Calculated properties

CuPbSb (P2₁3, #198) was studied in r2SCAN, where its heat of formation equals 0.1 eV atom⁻¹.
When Pt2Si (I4/mmm) is measured, the formation enthalpy is -213 kJ/mol (298 K). Within LDA, diplatinum silicide (Pt₂Si) (P6̄2m, #189) (remark: doubtful: it includes the strain energy of another functional's geometry) is found to have a heat of formation of -0.6 eV atom⁻¹.
Within PBEsol, Ti₃SnH (Pm3̄m, #221) is found to have a heat of formation of -0.5 eV atom⁻¹.
Pb₅SnSe₆ (P3̄m1, #164) was studied in PBEsol, where its heat of formation equals -0.5 eV atom⁻¹.
Ti₂VAlN₂ (Imm2, #44) was studied in PBEsol, where its heat of formation equals -1.0 eV atom⁻¹.
Within r2SCAN, MgGa2PbN4 (I-42m) is found to have a heat of formation of -0.3 eV atom⁻¹.
Within r2SCAN, Cu₂HgPbSSe₃ (Cm, #8) is found to have a heat of formation of -0.3 eV atom⁻¹.
Within PBEsol, MgCdZnWO6 (R3) is found to have a heat of formation of -1.9 eV atom⁻¹.